DFT results

With vdW-DF-cx, we obtain for Bi2Rb [Fd-3m] a formation energy per atom of -0.38 eV atom⁻¹.

Calculations on α-SnS (at the r2SCAN+rVV10 geometry) with RPA (remark: from white Sn) yield a formation energy per atom of -0.55 eV atom⁻¹. Experimentally, it has a formation enthalpy of -100 kJ/mol (298 K).

Calculations on UB4 [P4/mbm] with SCAN yield a formation energy per atom of -0.42 eV atom⁻¹. Experimentally, it has a formation enthalpy of -58.7 kcal/mol (298 K).

Calculations on C15 Co2Nb [Fd-3m] with PET-OMat (a learned potential that was trained on PBE), at its own relaxed structure and not DFT's yield a formation energy per atom of -0.15 eV atom⁻¹. In the lab, it shows a formation enthalpy of -13.7 kcal/mol (298 K).